Simulation summary

Sn2GeSeTe2 (space group P3m1), (11-20) surface, 8.5 Å film | HSEsol | conduction band minimum below the vacuum level 4.00 eV
C₃Ta₂V (space group #139) | r2SCAN meta-GGA | length of lattice vector a 3.099 angstrom | unit-cell edge length c 13.22 angstrom